First-principles data

r2SCAN run on BaTa₆O₁₆ in Amm2, No. 38 finished: Ps = 22.1 μC/cm2, ferroelectric switching barrier (upper bound) = 49.7 meV atom⁻¹, upper bound on the polar well depth = 21.5 meV atom⁻¹, upper bound on the ideal switching field = 71.7 MV/cm, energy of the nonpolar reference structure relative to the polar phase = 21.5 meV atom⁻¹
r2SCAN+U run on MnSc2TiO6 in R3 finished: Ps = 108 μC/cm2, ferroelectric switching barrier (upper bound) = 175 meV atom⁻¹, upper bound on the polar well depth = 78.6 meV atom⁻¹, upper bound on the ideal switching field = 89.3 MV/cm, energy of the nonpolar reference structure relative to the polar phase = 78.6 meV atom⁻¹
r2SCAN run on Ba₆Nb₂O₁₁ in P1, No. 1 finished: Ps = 8.3 μC/cm2, ferroelectric switching barrier (upper bound) = 28.7 meV atom⁻¹, upper bound on the polar well depth = -0.7 meV atom⁻¹, upper bound on the ideal switching field = 127 MV/cm, energy of the nonpolar reference structure relative to the polar phase = -0.7 meV atom⁻¹
r2SCAN run on PbZrO₃ in Cm, No. 8 finished: Ps = 67.0 μC/cm2, ferroelectric switching barrier (upper bound) = 22.9 meV atom⁻¹, upper bound on the polar well depth = 22.9 meV atom⁻¹, upper bound on the ideal switching field = 5.7 MV/cm, energy of the nonpolar reference structure relative to the polar phase = 22.9 meV atom⁻¹
r2SCAN run on La2Fe2S5 in Cmc21 finished: Ps = 27.7 μC/cm2, ferroelectric switching barrier (upper bound) = 29.0 meV atom⁻¹, upper bound on the polar well depth = 29.0 meV atom⁻¹, upper bound on the ideal switching field = 12.4 MV/cm, energy of the nonpolar reference structure relative to the polar phase = 29.0 meV atom⁻¹
r2SCAN run on CaTi₂O₂(PO₄)₂ in Fdd2, No. 43 finished: Ps = 13.7 μC/cm2, ferroelectric switching barrier (upper bound) = 4.3 meV atom⁻¹, upper bound on the polar well depth = 4.3 meV atom⁻¹, upper bound on the ideal switching field = 6.9 MV/cm, energy of the nonpolar reference structure relative to the polar phase = 4.3 meV atom⁻¹
r2SCAN run on CaTi₂SnO₆ in Amm2, No. 38 finished: Ps = 139 μC/cm2, ferroelectric switching barrier (upper bound) = 87.3 meV atom⁻¹, upper bound on the polar well depth = 87.3 meV atom⁻¹, upper bound on the ideal switching field = 14.1 MV/cm, energy of the nonpolar reference structure relative to the polar phase = 87.3 meV atom⁻¹
r2SCAN run on Ba₂BiO₄ in P1, No. 1 finished: Ps = 1.9 μC/cm2, ferroelectric switching barrier (upper bound) = 2.0 meV atom⁻¹, upper bound on the polar well depth = -0.4 meV atom⁻¹, upper bound on the ideal switching field = 33.9 MV/cm, energy of the nonpolar reference structure relative to the polar phase = -0.4 meV atom⁻¹
r2SCAN+rVV10 run on Cs3As in P63cm finished: Ps = 1.7 μC/cm2, ferroelectric switching barrier (upper bound) = 0.7 meV atom⁻¹, upper bound on the polar well depth = 0.7 meV atom⁻¹, upper bound on the ideal switching field = 2.4 MV/cm, energy of the nonpolar reference structure relative to the polar phase = 0.7 meV atom⁻¹
r2SCAN run on CaCr₂O₇ in P2₁, No. 4 finished: Ps = 2.5 μC/cm2, ferroelectric switching barrier (upper bound) = 26.4 meV atom⁻¹, upper bound on the polar well depth = -1.8 meV atom⁻¹, upper bound on the ideal switching field = 565 MV/cm, energy of the nonpolar reference structure relative to the polar phase = -1.8 meV atom⁻¹
r2SCAN+U run on BaMnF4 in Cmc21 finished: Ps = 13.7 μC/cm2, ferroelectric switching barrier (upper bound) = 31.4 meV atom⁻¹, upper bound on the polar well depth = 31.4 meV atom⁻¹, upper bound on the ideal switching field = 35.9 MV/cm, energy of the nonpolar reference structure relative to the polar phase = 31.4 meV atom⁻¹
r2SCAN+rVV10 run on BaRh2F12 in P-1 finished: Ps = 0.0 μC/cm2